Calculations on the complex formed by a Be-for-Si substitution and a P-for-Si substitution (BeSi–PSi) in 4H-silicon carbide (4H polytype, q = 0, S = 1/2, Si(h)–Si(k) pair, ≈C1 point group) with DD-PBE0 on HSE06 geometries yield a sum of Be atomic spin populations of 0.06 electrons, a sum of C atomic spin populations of 0.89 electrons, a sum of P atomic spin populations of 0.00 electrons and a sum of Si atomic spin populations of 0.05 electrons.